{"formula": "MeSH adsorbed on α-quartz SiO2(0001) with 9.7 geminal silanols per nm²", "case": "non-dissociative adsorption, θ = 0.70 nm⁻²", "xc": "r2SCAN+rVV10", "shortest hydrogen bond (O-H···S, from the surface's H to the acceptor) [Å]": 2.14, "largest change in S-H bond length on adsorption [Å]": 0.004, "largest change in S-C bond length on adsorption [Å]": 0.002, "largest change in C-H bond length on adsorption [Å]": 0.001}